First-principles data

When Ni(acac)2 adsorbed on Al/Ni-terminated NiAl(110) precovered with 21.9 Ni per nm² (1.64 nm² cell, acac: acetylacetonate) is calculated with optB88-vdW//rev-vdW-DF2 (remark: the same calculation in rev-vdW-DF2 missed its lab check on clean surfaces; the program warned about an electronic state; it binds differently on the clean surface), the adsorption energy difference from the bare surface (positive if weaker) is -1.25 eV.
When CO₂ adsorbed on Ru(0001) already carrying 5.9 O adatoms per square nanometre (surface cell area 1.02 nm²) is calculated with optB88-vdW//rev-vdW-DF2 (remark: the same calculation in rev-vdW-DF2 missed its lab check on clean surfaces; it binds differently on the clean surface), the adsorption energy difference from the bare surface (positive if weaker) is 0.06 eV.
We ran rev-vdW-DF2 on Mo(C6H6) adsorbed on Mo(110) precovered with 8.0 O per nm² (1.12 nm² cell) (remark: this method missed its lab check on clean surfaces; it binds differently on the clean surface) and found that its adsorption energy difference from the bare surface (positive if weaker) is 0.84 eV.
When NH₃ coadsorbed with EtCp on Rh(111) (EtCp preadsorbed at 1.9 nm⁻²) (surface cell area 1.57 nm²) is calculated with RPBE//rev-vdW-DF2 (remark: the same calculation in rev-vdW-DF2 missed its lab check on clean surfaces; the clean surface's cell may differ in width), the adsorption energy difference from the bare surface (positive if weaker) is 0.55 eV.
We ran rev-vdW-DF2 on H₂ adsorbed on the MeCp-precovered Ir(111) surface (2.5 MeCp/nm²) (surface cell area 1.61 nm²) (remark: this method missed its lab check on clean surfaces; the clean surface's cell may differ in width) and found that its adsorption energy difference from the bare surface (positive if weaker) is -0.03 eV.